| formula | symmetry | case | theory | remark | result | expt. |
|---|---|---|---|---|---|---|
| HgZnSe2 | Cm, No. 8 | +1% uniaxial deformation along [001] | MACE-MPA-0 (machine-learned potential) | - | lowest optical phonon at the zone centre (negative if imaginary) 18.97 cm⁻¹ | - |
| SnGaMg6 | P4/mmm, No. 123 | - | DFT (PBEsol) | - | formation energy -0.12 eV/atom | - |
| Pb5S2Se3 | R-3m, No. 166 | - | DFT-LDA | - | elastic constant C33 89.47 GPa; elastic constant C44 55.37 GPa; Poisson's ratio (Hill average) 0.256; longitudinal speed of sound in a polycrystal 3.571 km/s; transverse speed of sound in a polycrystal 2.044 km/s; elastic Debye temperature 228.2 K | - |
| Bi2Pb3S6 | R-3m, No. 166 | - | rVV10 | - | elastic constant C13 30.40 GPa; elastic constant C33 56.35 GPa; elastic constant C44 29.98 GPa; Poisson's ratio (Hill average) 0.263 | - |
| MoV | Fd-3m, No. 227 | - | LAK | - | computed band gap 0.00 eV | - |
| Pt3Au | Pmmm, No. 47 | - | r2SCAN meta-GGA | - | formation energy 0.05 eV/atom | - |
| BaGa4Zn3 | P4/mmm | - | AM05 | - | formation energy -0.22 eV/atom | - |
| Sc3As2S | P-3m1 | - | r2SCAN meta-GGA | - | volume 19.6 Å³/atom | - |
| rocksaline MoMgN2 | - | pressurized to 6 GPa | DFT (PBEsol) | - | bulk modulus 289 GPa | - |
| 15R-ZnS | R3m, No. 160 | under biaxial strain of +4.5% in the (0001) plane, other dimensions fixed | HSEsol | doubtful: a label or description may not fit the structure that was computed | computed smallest direct gap 2.811 eV | unstrained ZnS (β, F-43m): band gap 3.66 eV |
| IrAsTe | Pmn21 | +1% biaxial strain in the (100) plane | SevenNet-0 (machine-learned potential) | - | energy relative to the unstrained cell 1.771 meV/atom; mean in-plane stress, positive in tension 1.323 GPa | - |
| In2Ga3P4Sb | R3m | -1.6% biaxial strain in the (0001) plane | HSE06 hybrid DFT | - | volume 23.6 Å³/atom | - |
| Pb2Sn2Se2TeS | Cm | - | HSE06 hybrid DFT | - | formation energy -0.44 eV/atom | - |
| MoWC | P-3m1, No. 164 | - | MS1 | - | density of states within about 0.2 eV of the Fermi level 0.464 states/eV per atom | - |
| Sn3Si2Ge2C3 | Cm | - | AM05 | - | density of states within about 0.4 eV of the Fermi level 0.192 states/eV per atom | - |
| Ca2Rh3As | R-3m | +1% biaxial strain in the (0001) plane | HSE12s | - | density of states within about 0.2 eV of the Fermi level 0.398 states/eV per atom; energy relative to the unstrained cell 2.235 meV/atom; mean in-plane stress, positive in tension 1.968 GPa | - |